Compound, Symmetry, Method, Result
Li23Zr12N23, "R3, no. 146", r²SCAN, density 4.32 g/cm³; energy above competing phases 30 meV/atom; cohesive energy 4.98 eV/atom
monoclinic strontium orthosilicate, -, HSE06, magnetic moment 0.00 μB/atom